compound  case  theory  computed pre-reaction bandgap of the thin slab with surface states [eV]  computed thin-slab band gap including surface states after the reaction step and removal of any gaseous product [eV]
(101) surface of α-cristobalite SiO2 with a single-silanol density of 4.9 nm⁻²  etch step (*CH2)Si(CH3)3 + HF(g) + H2O(g) → *CH3 + H2O(g) + SiF(CH3)3(g) (HF breaking the last Si-C back bond, with H2O as the proton's relay), 1.63 nm² cell  r²SCAN+rVV10  5.77  6.63